Simulation summary

Q: What does DFT-r2SCAN give for Y6Sn2ON [No. 225]?
A: The interband contribution to ε_2 at 0.5 eV is 10, the interband contribution to ε_2 at 0.75 eV is 15, the interband contribution to ε_2 at 1 eV is 25, the interband contribution to ε_2 at 1.25 eV is 26, the interband contribution to ε_2 at 1.5 eV is 19 and the interband contribution to ε_2 at 2 eV is 4.8.

Q: What does DFT-r2SCAN give for Sr3Al4Sn2 [No. 189]?
A: The modulus of rigidity (G) is 25.1 GPa, the tensile modulus is 63.6 GPa, the lateral contraction ratio ν is 0.27, the ρ is 4.22 g/cm^3, the inverse volume compressibility is 45.4 GPa and the elastic anisotropy (universal index) is 0.45.

Q: What does DFT-r2SCAN give for RbKPtC2 [No. 156]?
A: The energy offset between the first and second valence bands is 0.00 eV.

Q: What does DFT-r2SCAN give for CeEuV2O8 [No. 119]?
A: The 4f-projected electron count per Eu site in the occupied bands is 6.5, the occupied Eu 4f band center relative to the Fermi level is -0.81 eV, the 3d-projected electron count per V site in the occupied bands is 2.9, the occupied V 3d band center relative to the Fermi level is -5.27 eV, the 2p-projected electron count per O site in the occupied bands is 4.7 and the occupied O 2p band center relative to the Fermi level is -4.24 eV.

Task: estimate the DFT-r2SCAN result for TiRhPd [No. 194].
Answer: average volume per atom 15 Å³/atom

Task: estimate the DFT-r2SCAN result for Sm2H4S [No. 166].
Answer: 5d-projected electron count per Sm site in the occupied bands 1.9, normalized first moment of the occupied Sm 5d projected density of states about the VBM -3.64 eV, 1s-projected electron count per H site in the occupied bands 1.2, normalized first moment of the occupied H 1s projected density of states about the VBM -3.69 eV, 3p-projected electron count per S site in the occupied bands 4.7 and normalized first moment of the occupied S 3p projected density of states about the VBM -3.32 eV

Task: estimate the DFT-r2SCAN result for NiAgAu2 [No. 123].
Answer: magnitude of m_s(Ni) with SOC 0.51 μB

Q: What does r2SCAN+rVV10 give for Na2UGeTe4 [P2/m]?
A: The average volume per atom is 31 Å³/atom.

Q: What does DFT-r2SCAN give for Ta5Cr4Rh [No. 123]?
A: The resistivity × MFP, worst axis is 27.1 ×10⁻¹⁶ Ω m² and the degree of transport spin polarisation is -31 %.

Q: What does r2SCAN+U+rVV10 give for Cu5MoCl12 [No. 12]?
A: The average Bader volume of Cu is 11.1 Å^3, the average Bader volume of Mo is 13.6 Å^3 and the average Bader volume of Cl is 26.0 Å^3.

Q: What does DFT-r2SCAN give for ordered Hf0.5Ti1.5Rh3 [No. 11]?
A: The Hf 5d partial density of states at the Fermi level per eV per Hf atom is 0.34, the Ti 3d partial density of states at the Fermi level per eV per Ti atom is 0.55 and the Rh 4d partial density of states at the Fermi level per eV per Rh atom is 0.45.

Task: estimate the DFT-r2SCAN result for Na3Sr [No. 71].
Answer: elastic constant C11 12.5 GPa, elastic constant C12 7.7 GPa, elastic constant C13 7.7 GPa, elastic constant C22 16.1 GPa, elastic constant C23 3.0 GPa and elastic constant C33 15.0 GPa

Task: estimate the DFT-r2SCAN result for Pt7InSn2Bi2 [No. 139].
Answer: free-carrier plasma frequency 4.88 eV, root mean square (RMS) electron velocity on the Fermi surface 6.40 ×10⁵ m/s, interconnect figure of merit ρλ 14.6 ×10⁻¹⁶ Ω m², lowest plasma frequency ω_p 3.30 eV, highest plasma frequency ω_p in any direction 5.50 eV and product of bulk resistivity and mean free path (ρ_0λ) along the optimal axis 11.7 ×10⁻¹⁶ Ω m²

Q: What does DFT-r2SCAN give for Zr8Mn [I4/mmm]?
A: The modulus of rigidity (G) is 30.5 GPa, the tensile modulus is 81.8 GPa, the lateral contraction ratio ν is 0.34, the ρ is 6.43 g/cm^3, the inverse volume compressibility is 86.6 GPa and the elastic anisotropy (universal index) is 2.4.

Q: What does DFT-HSE06 give for RbTlNbBr6 [No. 15]?
A: The maximum absolute local magnetic moment on Nb (atomic-sphere integration) is 0.70 μB.

Task: estimate the DFT-r2SCAN result for TiNbAs [No. 62].
Answer: R(450 nm) 50 %, R(550 nm) 54 %, R(633 nm) 57 % and R(650 nm) 57 %